* Pb<sub>3</sub>Ca (space group Pm-3m): MACE-MPA-0 (machine-learned potential) energy of formation -0.32 eV per atom
* NiCo<sub>2</sub>Fe<sub>3</sub>Mn<sub>6</sub> (space group Cm): DFT (r2SCAN) volume 10.1 Å³ per atom